Computed values

r2SCAN+rVV10 run on KCrCl3 (space group P21/c) finished: maximum magnetic moment on an individual atom = 3.38 Bohr magnetons, net magnetization = 0.00 T, magnetic energy difference ΔE = E_other − EFM (lowest-energy other order) = -7 meV per magnetic atom
r2SCAN+U run on K2Mn3F12 (space group R-3m) (remark: the magnetic order is undecided) finished: maximum magnetic moment on an individual atom = 4.10 Bohr magnetons, net magnetization = 0.53 T, magnetic energy difference ΔE = E_other − EFM (lowest-energy other order) = 0.0 meV per magnetic atom
r2SCAN+U run on trigonal LiPdCrF₆ (space group P3̄1c, trigonal) finished: maximum magnetic moment on an individual atom = 2.37 Bohr magnetons, net magnetization = 0.11 T, magnetic energy difference ΔE = E_other − EFM (lowest-energy other order) = -44 meV per magnetic atom
r2SCAN run on tetragonal CeCd (space group P4/mmm, tetragonal) finished: maximum magnetic moment on an individual atom = 1.22 Bohr magnetons, net magnetization = 0.00 T, modulus of the electron spin polarization P(EF) = 0.0 %, magnetic energy difference ΔE = E_other − EFM (lowest-energy other order) = -5 meV per magnetic atom
r2SCAN run on Ti8Co16Ga7C2 (space group I4/mmm) (remark: the magnetic order is undecided) finished: maximum magnetic moment on an individual atom = 0.99 Bohr magnetons, net magnetization = 0.33 T, modulus of the electron spin polarization P(EF) = 98 %, magnetic energy difference ΔE = E_other − EFM (lowest-energy other order) = 3 meV per magnetic atom
PBEsol run on tetragonal CrNpO₆ (space group P4₂/m, tetragonal) finished: maximum magnetic moment on an individual atom = 0.67 Bohr magnetons, net magnetization = 0.07 T, modulus of the electron spin polarization P(EF) = 100 %, magnetic energy difference ΔE = E_other − EFM (lowest-energy other order) = 15 meV per magnetic atom
r2SCAN run on monoclinic rubidium copper trichloride (RbCuCl₃) (space group C2/c, monoclinic) finished: maximum magnetic moment on an individual atom = 0.58 Bohr magnetons, net magnetization = 0.00 T, magnetic energy difference ΔE = E_other − EFM (lowest-energy other order) = -6 meV per magnetic atom
r2SCAN run on tetragonal La₂Mn₂GaGe₃ (space group I4̄m2, tetragonal) finished: maximum magnetic moment on an individual atom = 3.73 Bohr magnetons, net magnetization = 0.00 T, modulus of the electron spin polarization P(EF) = 0.0 %, magnetic energy difference ΔE = E_other − EFM (lowest-energy other order) = -105.3 meV per magnetic atom
r2SCAN+U run on cubic vanadium(II) bromide (VBr₂) (space group Fd3̄m, cubic) finished: maximum magnetic moment on an individual atom = 2.59 Bohr magnetons, net magnetization = 0.00 T, magnetic energy difference ΔE = E_other − EFM (lowest-energy other order) = -9 meV per magnetic atom
r2SCAN run on CoCrO(PO4) (space group C2/c) finished: maximum magnetic moment on an individual atom = 2.58 Bohr magnetons, net magnetization = 0.00 T, magnetic energy difference ΔE = E_other − EFM (lowest-energy other order) = -31 meV per magnetic atom
PBE run on double perovskite LiLa₂IrO₆ finished: maximum magnetic moment on an individual atom = 0.79 Bohr magnetons, net magnetization = 0.18 T, modulus of the electron spin polarization P(EF) = 99 %, magnetic energy difference ΔE = E_other − EFM (lowest-energy other order) = 8 meV per magnetic atom
r2SCAN run on Li2Ba2Ir2O9 (space group C2) finished: maximum magnetic moment on an individual atom = 0.96 Bohr magnetons, net magnetization = 0.00 T